Computed values

Q: What does r2SCAN give for Hf$_{2}$PbBaO$_{6}$ (P4/mmm, No. 123) (at p = 10 GPa)?
A: The calculated smallest valence-to-conduction band gap at the same k-point is 4.292 eV.

Q: What does HSE06@PBE give for InGa2N3 (P3m1)?
A: The calculated smallest valence-to-conduction band gap at the same k-point is 1.404 eV.